crystal	method	remark	E$_{a}$ for hopping on the upper terrace [eV]	E$_{d}$ for hopping along the lower side of the step edge [eV]	activation energy for hopping down over the step edge, starting at the upper edge [eV]	ESB for a descending hop (descent transition state relative to terrace transition state) [eV]	activation energy for step descent via the exchange mechanism, starting at the upper edge [eV]	ES barrier for descent by exchange, E$_{saddle}$(step) − E$_{saddle}$(terrace) [eV]
single Al adatom at an A-type step on Al(111) with 50% In in the edge row, at every other site	RPBE	the same calculation in r2SCAN+rVV10 missed its lab check on barriers; the adatom is metastable, as it's lower once it enters or rearranges the surface; the added element's arrangement is assumed	0.060	0.281	0.524	0.491	0.060	0.027